Simulation summary

| Formula | Space group | Method | Remark | Electronic thermal conductivity by Wiedemann Franz at 300 K (PBEsol) [W/(m K)] | Bulk over shear modulus | Longitudinal sound speed [km/s] | Transverse sound speed [km/s] | Mean sound speed [km/s] | Debye temperature [K] | Minimum lattice thermal conductivity [W/(m K)] |
|---|---|---|---|---|---|---|---|---|---|---|
| cubic NbMnCo₄ | F-43m | DFT-r2SCAN | metallic, and in good metals electrons carry most of the heat | 19 | 2.48 | 5.80 | 2.97 | 3.33 | 428 | 1.2 |